Compound, System, Method, Remark, Result
interstitial O in amorphous InGaZnO4 (cooled at 3 K/ps), "at a site where it rests at charge 0 as a peroxide ion, with O bonded to Zn at 2.08 Å, Ga at 2.20 Å, Zn at 2.21 Å, and O bonded to Ga at 1.93 Å, In at 2.20 Å", HSE06, "a learned potential made the glass; not checked against measurements, and a related check on crystals missed; a single hole may be bound too weakly; one site in one model", transition level below conduction band (0/-1) 0.73 eV; transition level below conduction band (-1/-2) 0.68 eV; transition level above valence band (0/-1) 1.75 eV; transition level above valence band (-1/-2) 1.80 eV
reaction SiH3(a) → SiH2(a) + H(a) on RhSi(011) in the MnP structure with Si termination (axes b < a < c), -, harmonic transition-state theory on r2SCAN+rVV10//rev-vdW-DF2, the same calculation in rev-vdW-DF2 missed its lab check on barriers, "log10 of the forward rate constant in s⁻¹ (200 °C) 11.1; log10 of the forward rate constant in s⁻¹ (300 °C) 11.4; log10 of the forward rate constant in s⁻¹ (400 °C) 11.7; log10 of the backward rate constant in s⁻¹ (300 °C, per site at unit coverages) 10.2"